Simulation summary

| formula | symmetry | system | theory | remark | result |
|---|---|---|---|---|---|
| Sr5CaCd4 | P4/mmm | -1% biaxial strain in the (001) plane | SevenNet-0 (machine-learned potential) | - | elastic strain energy 0.375 meV atom⁻¹; average in-plane normal stress (+ tensile, − compressive) -0.166 GPa |
| Ga5AsSb4 | I-4 | +1.5% biaxial strain in the (110) plane | MACE-MPA-0 (machine-learned potential) | - | elastic strain energy 3.317 meV atom⁻¹; average in-plane normal stress (+ tensile, − compressive) 1.227 GPa |
| TaNbRuCo3 | R3m | +2.4% biaxial strain in the (11-20) plane, other dimensions held | MACE-MPA-0 (machine-learned potential) | - | elastic strain energy 24.16 meV atom⁻¹; average in-plane normal stress (+ tensile, − compressive) 11.08 GPa |
| Ge7C | Pmm2 | +2% biaxial strain in the (010) plane | PET-OMat-S (machine-learned potential) | - | elastic strain energy 7.901 meV atom⁻¹; average in-plane normal stress (+ tensile, − compressive) 2.941 GPa |
| Au5Al | P4/mmm | -0.8% biaxial strain in the (001) plane | SevenNet-l3i5 (machine-learned potential) | - | elastic strain energy 0.445 meV atom⁻¹; average in-plane normal stress (+ tensile, − compressive) -0.485 GPa |
| Ru2Ir3Co | Amm2 | -1% uniaxial strain along [100] | SevenNet-0 (machine-learned potential) | - | elastic strain energy 1.072 meV atom⁻¹; tension-positive uniaxial stress -2.523 GPa |
| Ta2Nb2VC5 | R3m | +1.5% biaxial strain in the (0001) plane, other dimensions held | MACE-MPA-0 (machine-learned potential) | - | elastic strain energy 11.48 meV atom⁻¹; average in-plane normal stress (+ tensile, − compressive) 10.83 GPa |
| Rh5Co | P4/mmm | -3% uniaxial strain along [001], other dimensions held | MACE-MPA-0 (machine-learned potential) | - | elastic strain energy 16.03 meV atom⁻¹; tension-positive uniaxial stress -12.79 GPa |
| TaIrCo4 | F-43m | -1.5% biaxial strain in the (001) plane | GGA-PBEsol | - | elastic strain energy 7.735 meV atom⁻¹; average in-plane normal stress (+ tensile, − compressive) -6.711 GPa |
| CuAlSSe | I212121 | +3% biaxial strain in the (010) plane, other dimensions held | GGA-PBEsol | doubtful: two programs disagree under PBEsol | elastic strain energy 17.82 meV atom⁻¹ |
| Pb2In2S3Po2 | P-3m1 | +2.4% biaxial strain in the (0001) plane | r2SCAN+rVV10 | - | elastic strain energy 7.429 meV atom⁻¹; average in-plane normal stress (+ tensile, − compressive) 1.768 GPa |
| AgHgSI | Pmma | +0.8% biaxial strain in the (001) plane | PET-OMat-S (machine-learned potential) | - | elastic strain energy 0.325 meV atom⁻¹; average in-plane normal stress (+ tensile, − compressive) 0.216 GPa |
| CsKTeF6 | P312 | +2.4% shear strain between [0001] and [11-20] | PET-OMat-S+D3(BJ) (machine-learned potential) | - | elastic strain energy 0.243 meV atom⁻¹; shear stress τ 0.155 GPa |
| corundum-type Mg4Ta2O9 | P-3c1 | -0.75% biaxial strain in the (0001) plane | GGA-PBEsol | - | elastic strain energy 1.486 meV atom⁻¹; average in-plane normal stress (+ tensile, − compressive) -2.680 GPa |
| YMnFeGe2 | I-4m2 | +0.75% biaxial strain in the (001) plane | LDA | - | elastic strain energy 1.123 meV atom⁻¹; average in-plane normal stress (+ tensile, − compressive) 1.635 GPa |
| PdPbI6 | R-3m | +1.5% biaxial strain in the (0001) plane, other dimensions held | PET-MAD-S 1.6 (machine-learned potential) | - | elastic strain energy 1.326 meV atom⁻¹; average in-plane normal stress (+ tensile, − compressive) 0.307 GPa |